[PET-OMat-S (machine-learned potential)] cubic BiCa₆N₂Sn (Fm3̄m) (remark: without LO-TO splitting): highest zone-center phonon frequency = 373 cm-1
[DFT (PBE)] B2 RhTi: density of states within about 0.2 eV of the Fermi level = 1.534 states/eV per atom